Computed values

| compound | space group | system | functional | result |
|---|---|---|---|---|
| 2H-WSSe | - | 2D slab, 1 monolayer | GGA-PBE | mh* (harmonic average over directions) 0.458 m0 |
| tetragonal Al₈CuCoRu₂ | P4/mmm, no. 123 | neutral copper on the aluminum site (Cu_Al), simulation box of 24 atoms | GGA-PBE | electronic density of states near the Fermi level (within about 0.4 eV) 0.388 states/eV per atom |
| trigonal AlGa₅N₆ | P31m, no. 157 | - | GGA-PBEsol | calculated largest Eg near the Fermi energy 2.263 eV; calculated HOMO-LUMO gap 2.263 eV |
| orthorhombic PtZrSi₂(010) | Pmn2₁, no. 31 | t_film = 11.5 Å | GGA-PBEsol | γ_surf 2.05 J m⁻² |